Computed values

Task: estimate the r²SCAN+rVV10 result for Rh_5 on fully CH3-terminated Si(111) (one CH3 on each top Si atom) (most favorable adsorption geometry found, cluster unreacted with the surface) (remark: this method missed its lab check; an atom lies within the surface; may include a change of the surface itself; the lowest form lies wholly beneath the top layer; a much lower form may have been missed; the flat form isn't level).
Answer: energy per metal atom referenced to the bulk phase of the metal 0.18 eV, mean adsorption energy per atom relative to free atoms (positive = exothermic) 5.61 eV and splitting energy into 3-atom + 2-atom adsorbed clusters 1.92 eV

Task: estimate the LAK on r²SCAN geometries result for a Ga atom (bonded to 4 O at 1.83 to 1.87 Å) (the 2nd highest in coupling of 3 such) in amorphous GaZnO_x (Ga/Zn = 5/1) (defect-free, melt-quenched sample 7) (remark: such values missed their lab check; a learned potential made the glass).
Answer: quadrupole interaction constant C_Q of the ⁷¹Ga nucleus -8.7 MHz

Q: What does DD-RSH-CAM give for a K dopant on a Sb site (K_Sb) in orthorhombic antimony selenide (space group Pnma) (substitutional on Wyckoff letter c (multiplicity 4), selenium coordination number 6, mean neighbour distance 2.95 Å) (remark: a further charge may be stable)?
A: The q_max (stable charge states) is 0.00 e and the minimum stable charge q_min is -2 e.

Q: What does PBE0-D3(BJ)//ωB97X-D3(BJ) give for the reactant-side complex (gas-phase ligand exchange, SiH3OCH3 + BH3 → SiH4 + BH2OCH3) (S = 0) (remark: not checked against measurements)?
A: The enthalpy relative to the separated reactants at 298 K is -75.9 kJ mol⁻¹.

Task: estimate the RPBE on rescaled r²SCAN geometries result for a free-standing 0.44 nm diameter [10-10] nanowire of Ta2N (space group P-3m1) (6 atoms per repeat, as Ta4N2) (remark: functionals differ widely on its moments; another spin state competes).
Answer: density of states at the Fermi level 0.808 states/(eV atom)

Task: estimate the HISS result for Ti on Si's site near the interface of Si4O5N2 on Si(001) (3.1 Å into the Si from interface 1) (remark: one site in one model).
Answer: 0/-1 CTL with respect to the VBM of Si 0.87 eV

Q: What does binary-encounter-Bethe (BEB) theory on G0W0 levels//ωB97X-D3(BJ) give for gaseous Mo(NtBu)(NMe2) (name: (tert-butylimido)(dimethylamido)molybdenum) (remark: not checked against measurements)?
A: The total electron ionization (EI) cross-section maximum is 29.6 Å² and the electron energy at the ionization cross section maximum is 70 eV.

Q: What does LAK on r²SCAN geometries give for an O atom (neighbours Zn at 1.95 Å (which has 4 O), Zn at 1.95 Å (4 O), In at 2.08 Å (6 O), In at 2.53 Å (5 O); 2.95 Å from the defect) at an O vacancy holding one H (charge -1; as H on metal; the missing O was bonded to 1 In and 2 Zn; nearest metals Zn at 1.7 Å, Zn at 1.9 Å, In at 2.1 Å, Zn at 3.3 Å and Zn at 3.5 Å) in amorphous In-Zn oxide (In:Zn = 1:1) (remark: such values missed their lab check; a learned potential made the glass; it may ionize in a larger cell; metals trap two of the electrons, and in HSE06 such forms are almost never as stable as charge +1)?
A: The ¹⁷O QCC (C_Q) is 2.41 MHz and the EFG asymmetry parameter η is 0.51.

Q: What does r²SCAN give for an O atom (bonded to 2 In and 2 Zn; 3.24 Å from the defect) at an O vacancy holding one H (charge +1; as H on metal; the missing O was bonded to 4 Zn; nearest metals Zn at 1.9 Å, Zn at 1.9 Å, Zn at 2.0 Å, Zn at 2.5 Å and Zn at 3.5 Å) in amorphous InZnO_x (In/Zn = 1/2) (remark: not checked against measurements; a learned potential made the glass; without the cell's charged background, about 0.2 eV higher per unit of positive charge; with the core hole its sign may differ)?
A: The O 1s binding energy shift without final-state effects, relative to the O average in the defect-free film is 0.24 eV and the initial-state O 1s core-level shift (CLS) from the same atom's binding energy in the pristine structure is 0.06 eV.

Task: estimate the HISS result for Ga_Si near the SiO2/Al0.25Ga0.75N polar-face interfaces (interface 1, a-SiO2 on the metal face of Al0.25Ga0.75N(0001), 2.3 Å into the SiO2, site coordinated by 4 O) (remark: one site in one model; shallow levels aren't counted).
Answer: stable charge state at the VBM of Al0.25Ga0.75N 1 e and q (EF at Al0.25Ga0.75N CBM) -1 e

Task: estimate the r²SCAN+rVV10 result for the Ti monomer at an A step (square microfacet) on Rh(111) (remark: this method missed its lab check on metal adatoms; the slab's magnetism may be an artefact).
Answer: adsorption energy of the adatom attached to the step from the lower terrace, free-atom reference (negative = bound) -7.132 eV

Q: What does rev-vdW-DF2 give for the band of the bend of OH bonded to two Hf (the lower in wavenumber of 2 such; 2 modes per cell) at the reacting site before the step O-H* + SiCl4 → O-SiCl3* + HCl on hydroxylated (-111) face of monoclinic-phase HfO2 with singly coordinated OH at 2.3 nm⁻² and bridging OH at 2.3 nm⁻² (1.3 nm² per periodic cell) (remark: not checked against measurements)?
A: The infrared intensity I⊥ (per cell, field perpendicular to the surface plane) is 49 km/mol.

Q: What does rev-vdW-DF2 give for the NH3* → NH2* + H* step on Mo(110) with a PhCH3 precoverage of 1.1 nm⁻² (slab cell with a surface area of 1.75 nm²) (remark: this method missed its lab check on clean surfaces' barriers; any barrier to entering the layer is left out)?
A: The saddle-point energy with respect to the gaseous reactant is -0.27 eV.

Q: What does PBEsol on rescaled r²SCAN geometries give for a freestanding 1.4-nm-thick (11-20)-oriented thin film of Ni2Al3 (space group P-3m1) (7-atomic-layer film with current flowing along [0001] at 300 K) (remark: not checked against measurements)?
A: The ballistic conductance per unit width G/W is 10.4 G₀/nm, the area-normalized ballistic conductance is 0.575 ×10¹⁵ S/m², the area-normalized ballistic conductance relative to bulk is 1.24 and the fraction of bulk conductivity at the same constant scattering time is 0.968.

Q: What does HSE06-D3(BJ)//r²SCAN+rVV10 give for the reaction O-ZnEt* + H2O → O-Zn(OH)* + C2H6 (co-reactant's ligand exchange; following O-H* + ZnEt2 → O-ZnEt* + C2H6; the grafted Zn is bonded to one O and one OH of the surface) on hydroxylated rutile-phase SnO2(110) bearing 4.7 terminal and 4.7 bridging OH groups per nm² (in-plane supercell area 1.29 nm²) (remark: not checked against measurements; sensitive to the slab's thickness)?
A: The E_ads before reaction (negative = bound) is -0.85 eV and the reaction energy at the most stable site found, from separated reactants to separated products is -0.44 eV.

Task: estimate the r²SCAN with semicore states result for the 84 O atoms in amorphous multicomponent oxide with In, Ga and Zn cations in a mole ratio of 1:3:6 (defect-free, melt-quenched sample 6) (remark: such values missed their lab check; a learned potential made the glass).
Answer: avg. ¹⁷O QCC magnitude (C_Q, all sites) 3.57 MHz, mean absolute ¹⁷O C_Q of the 38 OM3 sites (M = metal) 4.64 MHz and mean absolute ¹⁷O C_Q of the 46 OM4 sites (M = metal) 2.69 MHz

Task: estimate the r²SCAN ΔSCF result for an O atom (bonded to 3 Hf at 2.02 to 2.12 Å; 2.2 Å from the defect's centre; 3.8 Å into the monoclinic HfO2(010) from the electrode's outer plane) at an O vacancy (1.9 Å into the monoclinic HfO2(010) from the electrode's outer plane) in a stack of monoclinic HfO2(010) between W(110) electrodes with 5.6 more O per nm² (remark: atoms' shifts narrowly missed their lab check; one small model of the interface).
Answer: O 1s chemical shift relative to the same atom in the absence of the defect 0.28 eV

Task: estimate the r²SCAN result for polar Pca2₁ Hf0.5Zr0.5O2 with cation-site Sc and anion-site Cl fractions of 6.25% and 3.12% respectively (stress-free, one Hf15Zr15Sc2O62Cl2 SQS, homogeneous ferroelectric reversal, oxygen shifting across the cation planes via the Pbcm phase) (remark: not checked against measurements).
Answer: ferroelectric switching barrier 134.4 meV per formula unit, energy offset of the reversed-polarization state from the starting state, without dopant migration 2.7 meV per formula unit and Ps = ΔP/2 along the c axis 64.5 μC cm⁻²

Q: What does LAK on r²SCAN geometries give for an O atom (neighbours Ga at 1.81 Å (which has 5 O), Ga at 1.83 Å (3 O), In at 2.17 Å (5 O); 3.46 Å from the defect) at an O vacancy holding one H (charge -1; as H on metal; the missing O was bonded to 3 Ga; nearest metals Ga at 1.7 Å, Ga at 2.0 Å, Ga at 2.2 Å, Ga at 3.0 Å and Zn at 3.3 Å) in a-InGaZnO4 (cooling rate 3 K/ps) (remark: such values missed their lab check; a learned potential made the glass; metals trap two of the electrons, and in HSE06 such forms are almost never as stable as charge +1)?
A: The ¹⁷O QCC (C_Q) is 3.69 MHz and the EFG asymmetry parameter η is 0.60.

Q: What does RPBE//rev-vdW-DF2 give for the reaction CH3NCH* → CH3N* + CH* on Al-terminated D023-ZrAl3(110) (remark: not checked against measurements)?
A: The reaction energy E_rxn, non-interacting separate adsorbates is -0.30 eV.

Task: estimate the r²SCAN + harmonic transition-state theory result for an O vacancy near the interface of SiO2-on-Si(001) (structure model 3) (2.0 Å into the amorphous SiO2 from interface 1, total charge +1, reaction: among the atoms of Si-H-Si, a step that breaks Si-H and forms Si-Si and O-H) (remark: one path at one site in one model; a more direct path may be much lower; the products have a lower arrangement; only H's modes are counted; no tunnelling; not checked against measurements).
Answer: H/D KIE for the reverse step at 125 °C 4.5 and H/D KIE for the reverse step at 400 °C 2.5

Task: estimate the HSE06 result for a N–Cu defect pair (N_O–Cu_Zn) in wurtzite zinc oxide (charge -1, spin 1/2, about C3v symmetry, nucleus: Cu with 1 N at 1.87 Å and 3 O at 2.04 Å, part of the defect and with the most spin) (remark: not checked against measurements).
Answer: CQ(⁶³Cu) -115 MHz and EFG asymmetry parameter η 0.00

Task: estimate the ωB97M-V//ωB97X-D3(BJ) result for an intermediate minimum on the potential energy surface for the gas-phase ligand exchange CuI + BCl3 → CuCl + BCl2I (singlet state, after bond formation but before bond cleavage) (remark: not checked against measurements).
Answer: enthalpy relative to the separated reactants at 298 K -25.4 kJ mol⁻¹

Q: What does HSE06 on r²SCAN geometries give for an O atom (bonded to 1 In and 2 Ga; 3.64 Å from the defect) at interstitial H (charge -1; as a hydroxyl; nearest metals Ga at 2.4 Å, Ga at 2.5 Å, Ga at 2.5 Å, In at 2.9 Å and Ga at 3.2 Å) in amorphous InGaO_x (In/Ga = 1/2) (remark: such values missed their lab check; a learned potential made the glass; metals trap two of the electrons, and in HSE06 such forms are almost never as stable as charge +1)?
A: The ¹⁷O QCC (C_Q) is 5.81 MHz.